tetragonal BaCaZn in P4/nmm | DFT (PBEsol) | calculated band gap: 0.00 eV
Ag2LiSbTe4 in I-42m | HSE06 hybrid DFT | calculated band gap: 0.80 eV
tetragonal Cu2SiTi in P4/mmm | vdW-DF-cx | calculated band gap: 0.00 eV
MgAg2ZrSe4 in I-42m | HSE06 hybrid DFT | calculated band gap: 2.39 eV
monoclinic AtBr3Hg2 in Cm | HSE06+D3(BJ) | calculated band gap: 2.72 eV
tetragonal I4InNa in I-4 | WC | calculated band gap: 2.70 eV
rhombohedral As2Se2SnTe2 in R3m | r2SCAN+rVV10 | calculated band gap: 0.00 eV
Sr3BPO3 in P63/mmc | HSE06 hybrid DFT | calculated band gap: 2.92 eV